{"compound": "slab model of the monoclinic Hf₀.₅Zr₀.₅O₂ (1̄01) surface (P21/c, free-standing, 8 cation layers)", "system": "interleaved Hf and Zr planes, top and bottom surfaces each with 3 HF adsorbed per 35 Å² cell", "method": "r²SCAN+rVV10", "remark": "not checked against measurements", "longitudinal surface stress along the 5.21 Å edge of the surface cell (negative if compressive) [N/m]": 1.97, "surface stress τ transverse to the 5.21 Å unit-cell edge (τ > 0 tensile) [N/m]": -0.03, "unsigned shear surface stress along the cell's 5.21 Å side [N/m]": 0.01}
{"compound": "antipolar o-HfO₂ (001) film (Pbca, freestanding, 5 cation layers thick)", "system": "indices based on a 10.0 × 5.2 × 5.0 Å unit cell, bare surfaces", "method": "r²SCAN+rVV10", "remark": "not checked against measurements", "longitudinal surface stress along the 5.21 Å edge of the surface cell (negative if compressive) [N/m]": -1.15, "surface stress τ transverse to the 5.21 Å unit-cell edge (τ > 0 tensile) [N/m]": 1.40, "unsigned shear surface stress along the cell's 5.21 Å side [N/m]": 0.01}